{"formula": "CH3CH(C)NC(CH3)O adsorbed on the Co (0001) facet", "xc": "rev-vdW-DF2", "remark": "this method missed its lab check", "energy of formation from CH4(g), NH3(g), H2O(g) and H2(g) [eV]": 4.61}
{"formula": "isolated Rh atom on suspended pristine single-layer h-BN", "case": "at the transition state for passing through", "xc": "r2SCAN+rVV10", "distance from the sheet's mid-plane [Å]": 0.19, "Bader charge of Rh [e]": 0.06, "atomic moment of rhodium by Hirshfeld analysis [Bohr magnetons]": 0.70, "N↑ − N↓ [Bohr magnetons]": 1, "nearest-neighbor Rh–B distance [Å]": 1.93, "nearest-neighbor Rh–N distance [Å]": 1.93}
{"formula": "amorphous multicomponent oxide with In, Ga and Zn cations in a mole ratio of 3:1:2", "case": "In atom (neighbours O at 2.12, 2.17, 2.18, 2.22, 2.29 and 2.56 Å; nearest metal Zn at 3.09 Å; 3.07 Å from the defect) at interstitial H (charge 0; as H on metal; nearest metals In at 2.4 Å, Zn at 2.7 Å, Zn at 2.8 Å, Zn at 3.0 Å and In at 3.1 Å)", "xc": "HSE06 on r2SCAN geometries", "remark": "a learned potential made the glass; the structure isn't a minimum in HSE06; this method's Ga and In couplings were 30 to 70% too small in two measured radicals; the isotropic part lacks core polarization; this form is never the stable one in HSE06", "¹¹⁵In Fermi contact hyperfine coupling [MHz]": -27.2, "A_min(¹¹⁵In) (hyperfine principal value of smallest magnitude) [MHz]": -26.6, "A_mid(¹¹⁵In) (hyperfine principal value of intermediate magnitude) [MHz]": -27.2, "¹¹⁵In A-tensor principal value (largest by absolute value) [MHz]": -28.0}
{"formula": "pristine Mo(110)", "case": "bis(ethylcyclopentadienyl)ruthenium adsorbed on a full inhibitor layer of pyridine (bound by pyridine → C5H4N* + ½ H2; 4.6 per nm²), 1.54 nm² cell, gas at 10 Pa", "xc": "transition-state theory on rev-vdW-DF2//r2SCAN+rVV10", "remark": "not checked against measurements; with estimated vibrations", "log10 of the equilibrium site occupancy (fraction of sites) by the intact molecule at 250 °C, neglecting reactions": -8.8}
{"formula": "gas-phase insertion reaction of SiCl2 with CuCl giving Cu(SiCl3)", "xc": "PBE0-D3(BJ)//ωB97X-D3(BJ)", "remark": "the same calculation in ωB97M-V missed its lab check on transition metals' reaction enthalpies", "enthalpy of reaction at 298 K [kJ mol⁻¹]": -195.5}
{"formula": "intermediate in the aqueous cleavage of the Ga-O bond of Ga(OH)2(H2O)-OZn(OH)(H2O)2 (a cluster model of an oxide of In, Ga, Zn or Sn, such as IGZO or ITO) by HF", "case": "3 further explicit waters, etchant at 1 mol/L, a path on which the metal first binds the new group; at this point: with the bond whole and a new group other than water on the metal", "xc": "ωB97M-V/SMD//B3LYP-D4", "Ga–O(leaving group) Wiberg bond index": 0.58, "intrinsic atomic orbital partial charge on the central gallium atom [e]": 1.42, "IAO partial charge of the leaving oxygen atom [e]": -0.96, "Wiberg index of the Ga–F bond just formed": 0.57}
{"formula": "alpha-quartz SiO2", "sg": "P3221", "case": "interstitial Si, charge +1, spin 1/2, about C1 symmetry", "xc": "r2SCAN on HSE06 geometries", "remark": "the state is in doubt", "N↑ − N↓ summed over all O atoms [electrons]": 0.28, "N↑ − N↓ summed over all Si atoms [electrons]": 0.72}
{"formula": "clean W(110) vs. amorphous SiO2 with 4.1 OH/nm²", "case": "initial uptake of triethylaluminium with no inhibitor, precursor at 10 Pa", "xc": "transition-state theory on optB88-vdW//r2SCAN+rVV10 (no better than guessing on published processes)", "remark": "r2SCAN+rVV10 missed its lab check on sticking probabilities; first steps on ideal surfaces, not a film's selectivity; one patch of a glass that a learned potential made; the slab has a lower form; this approach missed its lab check on selectivity; uptake on W(110) may be too high", "log10 of the uptake rate ratio of W(110) to SiO2 at 150 °C": 0.0, "log10 of the uptake rate ratio of W(110) to SiO2 at 250 °C": 0.0, "log10 of the uptake rate ratio of W(110) to SiO2 at 350 °C": 0.0}
{"formula": "isolated slab with 6 metal-atom layers built from bulk ferroelectric Pca21 Hf0.5Zr0.5O2 in the (010) orientation", "case": "polar axis c, Hf and Zr in alternate planes, with 2 HCl taken up on each face per 27 Å² cell", "xc": "r2SCAN+rVV10", "remark": "not checked against measurements; sensitive to the arrangement of H", "size of the vacuum-level shift from one face to the other [eV]": 0.01, "ionisation potential shift relative to the clean slab (measured from the bulk valence band maximum, averaged over the two faces) [eV]": 1.01}
{"formula": "stack of α-In2Se3-type In2S3 (fourfold side up), α-In2Se3-type In2S3 (fourfold side up) and α-In2Se3-type In2S3 (fourfold side down) (bottom to top) in AcBbA BaCcB CaAbC stacking", "case": "sites lettered from the bottom, anions in capitals", "xc": "DFT (LDA)", "remark": "not checked against measurements; rough, as the gap is nearly or fully closed; the LDA lacks long-range dispersion", "per-interface interlayer cohesive energy [meV/Å²]": 9.71}
{"formula": "α-GeSe", "case": "Ru_i, in the growth that favours it most, with chemical potentials relative to the elements of -0.87 eV for Ru", "xc": "r2SCAN+rVV10 with HSE06 band edges", "remark": "a lower state may be missing; not checked against measurements", "E_form at the VBM (q = +2) [eV]": 1.12, "E_form at the VBM (q = +1) [eV]": 1.65, "E_form at the VBM (q = 0) [eV]": 2.17, "E_form at the VBM (q = -1) [eV]": 2.94, "E_form at the VBM (q = -2) [eV]": 3.79, "defect formation energy E^f for a mid-gap Fermi level [eV]": 2.17}
{"formula": "monoclinic HfO2", "sg": "P21/c", "case": "Si on Hf's site, charge -2, no free-carrier scattering, 1e20 defects/cm³", "xc": "PBEsol (partly with r2SCAN force constants) + T-matrix and Boltzmann transport", "remark": "the same calculation in r2SCAN missed its lab check on dopants that give free carriers; the host's anharmonic force constants fit less well than usual", "mean phonon-defect scattering rate τ⁻¹ at 1.5 THz from the mass perturbation VM alone [ns⁻¹]": 0.75, "mean phonon-defect scattering rate τ⁻¹ at 2 THz from the mass perturbation VM alone [ns⁻¹]": 2.3, "mean phonon-defect scattering rate τ⁻¹ at 3 THz from the mass perturbation VM alone [ns⁻¹]": 12, "mean phonon-defect scattering rate τ⁻¹ at 4 THz from the mass perturbation VM alone [ns⁻¹]": 38, "mean phonon-defect scattering rate τ⁻¹ at 6 THz from the mass perturbation VM alone [ns⁻¹]": 51, "mean phonon-defect scattering rate τ⁻¹ at 8 THz from the mass perturbation VM alone [ns⁻¹]": 20}
{"formula": "N_O defect in a-In-Zn-O (In/Zn = 1/5)", "case": "at an O site originally bonded to Zn at 2.02 Å, Zn at 2.04 Å, Zn at 2.05 Å, In at 2.30 Å", "xc": "HISS", "remark": "a learned potential made the glass; not checked against measurements, and a related check on crystals missed; a single hole may be bound too weakly; one site in one model", "correlation energy U including structural relaxation [eV]": -0.41}
{"formula": "the gas-phase reaction PBr3 + H2O → PBr2(OH) + HBr", "xc": "transition-state theory on CCSD(T)//PBE0-D3(BJ)", "remark": "not checked against measurements; the barrier from the reactants' complex may be much higher", "log10 of the reaction frequency per molecule (s⁻¹) in 100 Pa of co-reactant at 200 °C": -17.7, "log10 of the reaction frequency per molecule (s⁻¹) in 100 Pa of co-reactant at 300 °C": -14.1, "log10 of the reaction frequency per molecule (s⁻¹) in 100 Pa of co-reactant at 400 °C": -11.6}
{"formula": "amorphous Si3N4 with 4.3 NH2 and 4.3 NH per 100 Å² of surface", "case": "bis(ethylcyclopentadienyl)ruthenium adsorbed on a full inhibitor layer of trichloro(propyl)silane (bound by Si(nPr)Cl3 + H* → SiC3H7Cl2* + HCl; 2.6 per nm²), 1.16 nm² cell", "xc": "transition-state theory on ωB97M-V//r2SCAN+rVV10", "remark": "not checked against measurements; one patch of a glass that a learned potential made; the slab has a lower form; with estimated vibrations", "Arrhenius parameter Ea of molecular desorption at 250 °C [eV]": 0.91, "log10 of the first-order rate constant for molecular desorption in s⁻¹ at 150 °C": 7.4, "log10 of the first-order rate constant for molecular desorption in s⁻¹ at 250 °C": 9.5, "log10 of the first-order rate constant for molecular desorption in s⁻¹ at 350 °C": 10.9}
{"formula": "baddeleyite (ZrO2)", "case": "Re_Zr, net spin 1 μB at charge +2 and 2 μB at charge +1", "xc": "r2SCAN + one-dimensional multiphonon theory with HSE06 coupling", "remark": "the host also self-traps holes; such values missed their lab check badly, and real capture can be far faster", "σp (direct multiphonon, 300 K, q = +1) [cm²]": 5.2e-19}
{"formula": "CHCCHCHCCH adsorbed on the Ru (10-11) facet", "xc": "rev-vdW-DF2", "adsorption zero-point energy difference, adsorbed minus free state [eV]": 0.02, "adsorbate net charge from Bader charge analysis [e]": -1.24, "change in work function due to adsorption of one adsorbate per 0.93 nm² [eV]": -0.85, "upper end of the adsorbate's harmonic vibrational spectrum [1/cm]": 3043}
{"formula": "Zn/Ti co-substituted wurtzite AlN with cation-site fractions of 16.7% Zn and 16.7% Ti", "case": "(0001) film at -3% biaxial strain, one quasi-random Al32Zn8Ti8N48 cell", "xc": "r2SCAN+rVV10", "remark": "this method missed its lab check", "thickness-extensional coupling factor squared, k_t² [%]": 2.0}
{"formula": "Be/Hf co-substituted wurtzite AlN with cation-site fractions of 4.17% Be and 4.17% Hf", "case": "stress-free, one quasi-random Al44Be2Hf2N48 cell", "xc": "r2SCAN+rVV10", "crystallographic density [g/cm³]": 3.702, "effective polar optical phonon frequency in the plane normal to c [1/cm]": 658, "effective IR-active phonon frequency for E ∥ c [1/cm]": 598}
{"formula": "first transition state (TS1) for breaking the Si-N bond of the Si3N4 model cluster Si(OH)3-NHSiH3 with H2F3⁻(aq)", "case": "3 further explicit waters, etchant at 1 mol/L, associative path; at this point: Si-F forms", "xc": "ωB97M-V/SMD//B3LYP-D4", "Si–N(leaving group) Wiberg bond index": 0.54, "intrinsic atomic orbital partial charge on the central silicon atom [e]": 1.88, "IAO partial charge of the leaving nitrogen atom [e]": -0.96, "forming-bond Si–F Wiberg index": 0.14}
{"formula": "(2×1)-reconstructed Ge(100) surface with each dimer atom capped by one H", "case": "C atom (in C2H6N; bonded to 3 H and N; one of 2 alike) of the adsorbed product of the step Ge-H* + SiMe3(NMe2) → Ge-NMe2* + SiHMe3, coverage 0.78 per nm²", "xc": "r2SCAN ΔSCF on r2SCAN+rVV10 geometries", "remark": "the product may have lower forms", "C 1s core ionization energy (relative to the vacuum level of the surface with no adsorbate, calibrated using one experimental peak) [eV]": 289.94}
{"formula": "reaction chain-C6* → 2 CCC* on Si-terminated tetragonal WSi2(112)", "case": "chain-C6: a chain of bare carbon atoms", "xc": "harmonic transition-state theory on optB88-vdW//rev-vdW-DF2", "remark": "the same calculation in rev-vdW-DF2 missed its lab check on barriers", "log10(kf/s⁻¹) at 200 °C": -12.2, "log10(kf/s⁻¹) at 300 °C": -7.6, "log10(kf/s⁻¹) at 400 °C": -4.4}
{"formula": "added oxygen atom in amorphous Ti35Al15N50", "case": "mean over cells, without zero-point energy", "xc": "RPBE on rescaled r2SCAN geometries", "remark": "not checked against measurements; a most stable site has a host atom moved to another place, and a lower one may have been missed; a learned potential made the glass", "solution energy per atom at the energetically most favourable site, relative to spin-triplet O2(g) [eV]": -4.39}
{"formula": "reaction between surface-bound Al(CH3) and H that leaves Al and CH4 adsorbed on a RuAl(100) surface terminated by aluminum", "xc": "RPBE//rev-vdW-DF2", "remark": "a lower minimum lies just before the saddle", "transition-state energy relative to the separately adsorbed reactants [eV]": 1.41}
{"formula": "4H-SiC", "sg": "P63mc", "case": "Li_C, 4H polytype, quasi-cubic (k) C site, charge +3, Li relaxed off the site, like an interstitial beside a vacancy, no free-carrier scattering, 1e20 defects/cm³, averaged over directions", "xc": "PBEsol (partly with r2SCAN force constants) + T-matrix and Boltzmann transport", "remark": "the same calculation in r2SCAN missed its lab check on dopants that give free carriers; the defect's scattering is probably a little low; from a small supercell, whose images affect the defect strongly", "lattice thermal conductivity at room temperature with defect scattering from force-constant changes only [W/(m·K)]": 154}
{"formula": "SiHI2* → SiI2* + H* on Co/Si-terminated CoSi(100)", "xc": "RPBE//rev-vdW-DF2", "remark": "not checked against measurements", "reaction energy for separately adsorbed reactants and products [eV]": -0.06}
{"formula": "Si_ad on Ru/Si-terminated RuSi(211) (CsCl prototype)", "case": "ideal cut", "xc": "r2SCAN + transition-state theory with r2SCAN vibrations", "remark": "this method missed its lab check on pure metals' adatoms; this ideal face wouldn't be stable in equilibrium", "log10 of the [01-1]-direction defect diffusion coefficient in cm²/s at 300 °C": -13.9}
{"formula": "F occupying the oxygen site in amorphous 1:1:2 In-Ga-Zn oxide", "case": "at an O site originally bonded to In at 2.04 Å, Zn at 2.07 Å, Zn at 2.10 Å, In at 2.17 Å", "xc": "HSE06 (relaxed in HSE06)", "remark": "a learned potential made the glass; not checked against measurements; one site in one model", "reaction energy for filling the oxygen vacancy with ½F2 (charge state 0 → +1, Fermi level at the CBM, negative if favorable) [eV]": -3.48, "reaction energy for filling the oxygen vacancy with ½F2 (charge state +2 → +1, Fermi level at the CBM, negative if favorable) [eV]": -4.87}
{"formula": "the asymmetric 27.8° grain boundary (2 -8 7)/(-10 4 1) (Σ13) in fcc Ir", "xc": "DFT-PBEsol", "remark": "not checked against measurements", "grain boundary energy [J/m^2]": 1.83}
{"formula": "the product complex of the gas-phase ligand exchange MoCl4 + Al(CH3)3 → Mo(CH3)Cl3 + Al(CH3)2Cl", "case": "triplet", "xc": "ωB97X-D3(BJ)", "d(Al–Cl) for the bond formed by the reaction [Å]": 2.24, "Mayer bond order of the Al–Cl bond formed in the reaction": 0.68}
{"formula": "a-InGaZnO4 (low density, 5.53 g/cc)", "case": "Ga atom (bonded to 4 O; 3.19 Å from the defect) at interstitial H (charge +1; as a hydroxyl; nearest metals Zn at 2.3 Å, Ga at 2.4 Å, Zn at 2.8 Å, Zn at 2.9 Å and Zn at 3.1 Å)", "xc": "DFT-r2SCAN", "remark": "not checked against measurements; a learned potential made the glass; without the cell's charged background, about 0.2 eV higher per unit of positive charge; with the core hole its sign may differ", "initial-state ΔBE(Ga 1s) vs. the Ga mean in the defect-free film [eV]": 0.12, "defect-induced initial-state shift in the Ga 1s binding energy of the same atom [eV]": 0.11}
{"formula": "heavily H-doped ZnO (P6₃mc) at a doping level of 8.8×10²⁰ cm⁻³ (2.08% of O replaced)", "case": "periodic array of neutral dopants, at the undoped r2SCAN lattice, site symmetry 3m, no spin-orbit coupling", "xc": "HSE06 on r2SCAN geometries", "remark": "not checked against measurements; another form is close in energy, and other methods may prefer it", "EF − EC (rigid-band approximation, undoped host at the same electron concentration) [eV]": 1.011, "density of states at the Fermi energy for a rigid-band model of the pristine host with equal electron density [per eV per cm³]": 1.7e+21}